Compound  Space group  Case  observed  Theory  Remark  Result
monoclinic TiV₃O₈  #10  -  -  hybrid DFT (HSE06)  -  largest single-site spin moment (m_max) 0.854 μ_B
orthorhombic barium zirconium selenide  #62  -  -  DFT (r2SCAN)  -  V/N 28 Å^3/atom
TaNbSb2  Cm  -  -  DFT (PBEsol)  -  V/N 21 Å^3/atom
rhombohedral PbSiCTe  #160  3 GPa  -  r2SCAN+rVV10  -  cell length a 3.736 Å; lattice constant c 24.06 Å; D_calc 6.422 g/cm^3; avg. NN distance r_NN 2.111 Å; d_min(Pb–first shell) 2.390 Å; distance from lead to the furthest atom in its first coordination sphere 2.390 Å
ScIn2Ga3N6  P31m  on the lattice of ScIn2Al3N6  -  DFT (LDA)  -  CBM effective mass 0.21 m₀
tetragonal HgInGaTe₄  #82  under biaxial strain of +1.5% in the (001) plane  -  DFT (r2SCAN)  -  V/N 35 Å^3/atom
rock-salt scandium mononitride  #225  under biaxial strain of +1% in the (001) plane  -  DFT (PBE)  -  lowest zone-center optical phonon frequency (negative if imaginary) 249.3 cm-1
monoclinic TaSn₃Se₈  #10  under biaxial strain of -0.5% in the (010) plane  -  r2SCAN+D3(BJ)  -  V/N 26 Å^3/atom
tetragonal Ni₃Cu₃Sb₂  #115  -  -  MACE-MPA-0 (machine-learned potential)  without LO-TO splitting  maximum zone-center phonon frequency (no LO-TO splitting) 195 cm-1
monoclinic GeSiO₄  #4  -  -  DFT (PBE)  -  direction-averaged hole mass m_h (harmonic mean) 2.774 m₀
YCoGa5  P4/mmm  -  -  DFT (r2SCAN)  -  electronic DOS in a window of about ±0.2 eV centered on the Fermi energy 0.271 states/eV per atom
cubic gallium(II) telluride  #216  -  GaTe (layered, C2/m): band gap 1.8 eV (0 K)  rev-vdW-DF2  -  calculated VBM–CBM gap 0.0 eV
monoclinic CoCu₂Ni  #8  -  -  DFT (PBEsol)  -  calculated VBM–CBM gap 0.0 eV
cubic SnSi  #216  under biaxial strain of -3% in the (111) plane  -  GFN1-xTB (tight binding)  -  strain energy 16.51 meV per atom; average of the two in-plane principal stresses (tension taken as positive) -3.274 GPa
trigonal Cd₂SnS₃  #164  -  -  DFT (r2SCAN)  doubtful: the gap is so narrow that the bands may be inverted  CBM effective mass 0.22 m₀
trigonal Hf₄Se₃S₅  #156  -  -  PBEsol+D3(BJ)  -  calculated E_g (direct) 0.436 eV